{"compound": "RuAl(110) (clean surface)", "system": "surface Ru atom (bonded to 6 Al and 4 Ru, and to 2 C of the adsorbate; 0.2 Å above the adsorbate-free surface's top heavy atom) beside reacted MgCp2 (split into C5H5Mg (on Al and Ru) and C5H5 (on Ru)), areal coverage of 1.00 per square nanometer", "method": "r²SCAN ΔSCF on r²SCAN+rVV10 geometries", "remark": "its lab check passed, but had no case like this; other products may be lower", "core-level Ru 3d5/2 binding-energy shift (relative to the substrate's own line) [eV]": 0.32, "initial-state part of the Ru 3d5/2 shift (relative to the substrate's own line) [eV]": 0.26, "final-state (screening) part of the Ru 3d5/2 shift (relative to the substrate's own line) [eV]": 0.06}